First-principles data

* LuBi2O4Cl (space group P4/mmm), -1.5% biaxial strain in the (001) plane: HSE06@PBE calculated band gap 2.71 eV
* TaAlLi₄O₆ (space group #38), +3% biaxial strain in the (100) plane, other dimensions held: GGA-PBEsol CBM effective mass 1.52 m₀